Within SCAN+rVV10, ordered Mg₀.₂₅Cd₀.₇₅S (#156) (+1.5% uniaxial strain parallel to [0001]) is found to have a calculated smallest direct gap of 1.827 eV.
H₅NCl₂ (#44) (P = 4 GPa) was studied in DFT-LDA, where its lowest optical phonon at the zone centre (negative if imaginary) equals 120.8 cm⁻¹.
intermetallic Ag₃ZnAl₆ (#164) was studied in LAK (remark: doubtful), where its density of states within about 0.2 eV of the Fermi level equals 0.265 states/eV per atom.
Within TM, intermetallic ScTi₅ (#189) is found to have a volume of 18.1 Å³/atom.
Within GGA-PBEsol, the potassium indium iodide K₃In₂I₅ (#12) is found to have a static dielectric constant of 11.1.
Within r2SCAN meta-GGA, wurtzite-derived zinc silicon nitride (remark: without LO-TO splitting) is found to have a highest zone-center phonon of 946 cm-1.
Li₄OI₂ (#139) was studied in MS-PBEl (remark: doubtful: it relaxed to a cell whose proportions differ from the given one's by over 8%), where its electron effective mass equals 0.39 m_e.
Within GGA-PBEsol, the magnesium tantalum antimonide MgTaSb (#129) is found to have a calculated band gap of 0.00 eV.
intermetallic MoRu₃ (#194) was studied in GGA-PBEsol (remark: without LO-TO splitting), where its highest zone-center phonon equals 238 cm-1.
Within HISS, MgHg₄Se₄Te (#44) is found to have a calculated band gap of 0.63 eV.
MgCdO2 (Pmmn) was studied in r2SCAN meta-GGA, where its volume equals 11.3 Å³/atom.
Within DFT-LDA, MgNbRuIr (F-43m) is found to have a volume of 14.8 Å³/atom.